Simulation summary

At the MS-PBEl level, ordered MnFeIn1.5Ga0.5 [Fmmm, #69] (remark: not the ground state; doubtful: it includes the strain energy of another functional's geometry) shows an enthalpy of mixing ΔH_mix from the P4/mmm end members MnFeGa2 and MnFeIn2 of 46.26 meV per atom.